First-principles data

* CuMg3Hg12S16 in I-43m, cubic: r²SCAN+rVV10 magnetization M 0.00 μB per atom
* Ni2Rh3 in C2/m, monoclinic: DFT (r2SCAN) magnetization M 0.68 μB per atom
* LiAgV2O4F4 in P2/c, monoclinic: r²SCAN+rVV10 magnetization M 0.00 μB per atom
* ZrNbGe in I4/mmm: DFT (r2SCAN) magnetization M 0.00 μB per atom
* AgIrS2 in P21/m, monoclinic: r²SCAN+rVV10 magnetization M 0.00 μB per atom
* Ca2Ge7O16 in P-4b2, tetragonal: hybrid DFT (HSE06) magnetization M 0.00 μB per atom
* Ta2CrRe in Fm-3m, cubic: DFT (r2SCAN) (remark: the magnetic order is undecided) magnetization M 0.18 μB per atom
* orthorhombic CoP: DFT (r2SCAN) magnetization M 0.14 μB per atom
* Sr3Rh4Sn4 in I-43m, cubic: DFT (r2SCAN) magnetization M 0.00 μB per atom
* CuPdS2 in P42/mmc: DFT (r2SCAN) magnetization M 0.00 μB per atom
* HfAl2Ge in I-4m2: DFT (r2SCAN) magnetization M 0.00 μB per atom
* Lu17Al6HfO36 in P1: DFT (r2SCAN) (remark: the magnetic order is undecided) magnetization M 0.02 μB per atom